DFT results

r2SCAN+D4 predicts that monoclinic Bi₂O₂Se(100) surface (space group C2/c, no. 15) (d_slab = 8.3 Å) has a specific surface energy of 0.32 J m⁻². HSE06 hybrid DFT predicts that tetragonal AgBaFSe(100) surface (space group P4/nmm, no. 129) (d_slab = 8.6 Å) has a specific surface energy of 0.55 J m⁻². HSE06 hybrid DFT gives monoclinic BaLa₅Sb₆(010) surface (space group C2/m, no. 12) (d_slab = 13.9 Å) (remark: doubtful: it includes the strain energy of another functional's geometry) a specific surface energy of 0.92 J m⁻². optB88-vdW predicts that trigonal C₄MoTa₂W(11-20) surface (space group P3m1, no. 156) (d_slab = 4.4 Å) (remark: doubtful: it includes the strain energy of another functional's geometry) has a specific surface energy of 3.37 J m⁻². DFT-LDA gives cubic AsRhTe(001) surface (space group P2₁3, no. 198) (d_slab = 9.2 Å) (remark: doubtful: it includes the strain energy of another functional's geometry) a specific surface energy of 1.13 J m⁻². r2SCAN+D3(BJ)-ATM predicts that the (010) surface of P4N6O (space group Pnnm) (3.4 Å film) has a specific surface energy of 1.51 J m⁻². PET-OMat-S (machine-learned potential) gives orthorhombic In₂PdPt₂SnY₃(010) surface (space group Amm2, no. 38) (d_slab = 19.9 Å) a specific surface energy of 1.26 J m⁻². r2SCAN meta-GGA predicts that monoclinic MoNbW₄(100) surface (space group C2/m, no. 12) (d_slab = 7.8 Å) has a specific surface energy of 3.69 J m⁻². PET-OMat-S (machine-learned potential) gives tetragonal Au₃V(110) surface (space group P4/nmm, no. 129) (d_slab = 4.4 Å) a specific surface energy of 1.02 J m⁻². r2SCAN meta-GGA gives monoclinic CoNi₂Pt₃(100) surface (space group C2/m, no. 12) (d_slab = 12.9 Å) (remark: doubtful: it includes the strain energy of another functional's geometry) a specific surface energy of 1.64 J m⁻². HISS predicts that the (110) surface of Zr2AgIn (space group P4/mmm) (4.4 Å film) (remark: doubtful: it includes the strain energy of another functional's geometry) has a specific surface energy of 1.48 J m⁻². LDA+U predicts that the (311) surface of CmO2 (space group Fm-3m) (9.7 Å film) has a specific surface energy of 1.64 J m⁻². MACE-MPA-0 (machine-learned potential) predicts that orthorhombic HgSeTeZn(010) surface (space group Pmn2₁, no. 31) (d_slab = 8.7 Å) has a specific surface energy of 0.07 J m⁻². DFT-LDA predicts that the (110) surface of Hf2MnIn (space group P4/mmm) (8.9 Å film) (remark: doubtful: it includes the strain energy of another functional's geometry) has a specific surface energy of 2.06 J m⁻². MACE-MPA-0+D3(BJ) (machine-learned potential) predicts that rhombohedral Hg₂Se₄TeZn₃(010) surface (space group R3m, no. 160) (d_slab = 8.4 Å) has a specific surface energy of 0.36 J m⁻². r2SCAN+rVV10 gives tetragonal O₄Sr₂Tc(001) surface (space group I4/mmm, no. 139) (d_slab = 6.4 Å) (remark: doubtful: it includes the strain energy of another functional's geometry) a specific surface energy of 0.98 J m⁻².